Computed values

cubic Mn7LaO12; r²SCAN; density 5.73 g/cm³; energy above competing phases 5 meV/atom; cohesive energy 5.35 eV/atom; states at Fermi level 0.15 per eV per atom
CrRu5B12 (P-6m2); r²SCAN; density 7.27 g/cm³; energy above competing phases 32 meV/atom; cohesive energy 6.36 eV/atom; states at Fermi level 0.22 per eV per atom
AlAsO4 (Cmmm, No. 65); r²SCAN; density 5.13 g/cm³; energy above competing phases 11 meV/atom; cohesive energy 5.14 eV/atom [lab value: AlAsO4 (P3121): density = 3.25 g/cm³]
AlScSe3 (R3m, No. 160); TASK; calculated excess of the least direct gap over the band gap in TASK 0.58 eV
SnAl3KP4 (P3m1, No. 156); r2SCAN+rVV10; magnetic moment 0.00 μB/atom
Ti2Al2Y2SrBaO12 (Cm, No. 8); r²SCAN; magnetic moment 0.00 μB/atom
GeO2 (I4_1/amd, No. 141); G0W0 with spin-orbit coupling; calculated band gap 5.19 eV [lab value: GeO2 (amorphous): optical gap = 5.63 eV]
In2GaAsSe3 (P3m1); HSE06+D3; formation energy -0.57 eV/atom
Ta2BeO4 (P6_3/mmc, No. 194); HSE; magnetic moment 0.00 μB/atom
AlWB MAB phase, (150)-oriented surface; r²SCAN; work function 4.56 eV
cristobalite-like BPO4, temperature: 300, mass of: P, mass: 74.9; Boltzmann equation in the hybrid HSE06, with P's mass set to 74.9; mean lattice thermal conductivity at 300 K by the Boltzmann equation in HSE06, with one element's mass changed 48.49 W/(m K); lattice thermal conductivity in its best direction at 300 K by the Boltzmann equation in HSE06, with one element's mass changed 53.21 W/(m K); lattice thermal conductivity in its worst direction at 300 K by the Boltzmann equation in HSE06, with one element's mass changed 39.03 W/(m K); ratio of the best direction's lattice thermal conductivity to the worst's at 300 K by the Boltzmann equation in HSE06, with one element's mass changed 1.36; mean lattice thermal conductivity with one isotope of each element at 300 K by the Boltzmann equation in HSE06, with one element's mass changed 48.62 W/(m K); mean width of the phonons, as a share of their frequency, at 300 K by the Boltzmann equation in HSE06, with one element's mass changed 0.72 %
K4NbO4 (P-421c); r²SCAN; formation energy -1.99 eV/atom
Ti3B3N (Cmcm, No. 63), spin-orbit: if heavy; r²SCAN; phonon-limited resistivity at 300 K along the best direction in r2SCAN, with any correction for spin-orbit coupling 30.77 μΩ cm; ratio of the highest to the lowest resistivity by direction in r2SCAN, with any correction for spin-orbit coupling 1.51; phonon-limited resistivity at 77 K by Ziman's formula in r2SCAN, with any correction for spin-orbit coupling 2.47 μΩ cm; rise of the phonon-limited resistivity with temperature at 300 K in r2SCAN, with any correction for spin-orbit coupling 0.456 % per K; Drude lifetime of the electrons at 300 K 15.0 fs; plasma energy in r2SCAN 3.00 eV
Y2Ca3C10 (Immm, No. 71); r²SCAN; contrast of the reflectance between polarisations at 633 nm 18 points; mean ε2 of the transitions between bands from 800 to 2500 nm 3.7; mean absorption of a small sphere in water from 700 to 1350 nm 47.5 μm² per μm³; mean absorption of a small sphere in water from 400 to 700 nm 7.9 μm² per μm³
Cr2GaB (P63/mmc); GGA-PBEsol; magnetic moment 0.00 μB/atom
Sn6InZn7K3Sb10 (R3c, No. 161); HSE; calculated band gap 0.44 eV